Simulation summary

At the r2SCAN level, an In atom (with a share of the trapped electrons; neighbours O at 2.11, 2.21, 2.24 and 2.25 Å; nearest metal Zn at 2.58 Å; 1.52 Å from the defect) at an O vacancy (charge 0; the missing O was bonded to 1 In, 1 Ga and 1 Zn; nearest metals In at 1.5 Å, Zn at 1.7 Å, Ga at 2.7 Å, Zn at 2.9 Å and Zn at 3.5 Å) in low-density non-crystalline InGaZnO₄ (mass density 4.75 g/cm³) (remark: not checked against measurements; a learned potential made the glass; includes a lasting rearrangement of the glass; with the core hole its sign may differ) shows an initial-state In 1s core-level binding energy shift relative to the In average in the defect-free film of -0.46 eV and an initial-state In 1s core-level shift (CLS) from the same atom's binding energy in the pristine structure of -0.36 eV.